Calculated properties

formula; case; functional; remark; isotropic ¹¹⁵In hyperfine coupling [MHz]; principal ¹¹⁵In hyperfine value (smallest in size) [MHz]; principal ¹¹⁵In hyperfine value (middle in size) [MHz]; principal ¹¹⁵In hyperfine value (largest in size) [MHz]
non-crystalline In–Ga–Zn oxide with [In]:[Ga]:[Zn] = 1:2:1; "In atom (neighbours O at 2.09, 2.09, 2.11, 2.19 and 2.24 Å; nearest metal Zn at 3.09 Å; 2.74 Å from the defect) at interstitial H (charge 0; as unbonded H; nearest metals Zn at 2.3 Å, Ga at 2.5 Å, Zn at 2.7 Å, Ga at 2.7 Å and In at 2.7 Å)"; HSE06 on r2SCAN geometries; "a learned potential made the glass; this method's Ga and In couplings were 30 to 70% too small in two measured radicals; the isotropic part lacks core polarization; this form is never the stable one in HSE06"; -71.9; -70.4; -72.1; -73.1